Computed values

Within LDA, the (100) tetragonal CaCo2SiP surface in I4mm, tetragonal (slab thickness = 7.6 Å) is found to have a WF of 4.4 eV.
Within vdW-DF-cx, a neutral vacant Cu site in rhombohedral AgCu2Al4 in R-3m, rhombohedral (28-atom simulation cell) is found to have a density of states within about 0.4 eV of the Fermi energy of 0.308 states/eV per atom.
trigonal Sc2CuGa3 in P3m1, trigonal was studied in r2SCAN, where its formation energy from the elements equals -0.6 eV/atom.
Pb substituting for Cu (6-fold site) in BaCu4P2 in R-3m (1 in 16) was studied in r2SCAN, where its density of states within about 0.4 eV of the Fermi energy equals 0.216 states/eV per atom.
A neutral Sb vacancy in CoSb2O6 in P-31m (27-atom cell) was studied in PBEsol (remark: not the ground state; doubtful: the moment doesn't fit the electron count, so bands are partly filled on this k-mesh), where its total magnetic moment per cell equals 10.41 Bohr magnetons and its maximum site-projected spin moment equals 2.312 Bohr magnetons.
Within LDA, tetragonal TiPtAu in I4mm, tetragonal is found to have a density of states within about 0.2 eV of the Fermi energy of 0.486 states/eV per atom and an average Fermi velocity of 3.918 10⁵ m/s.
trigonal Ba2SrFe2PbO9 in P-3m1, trigonal was studied in r2SCAN, where its cell volume per atom equals 13 Å³ per atom.
Within r²SCAN+SOC, a neutral vacant Si site in tetragonal SrRh2SiGe in I4mm, tetragonal (25-atom supercell, elemental reference states) is found to have an E_form of 3.2 eV.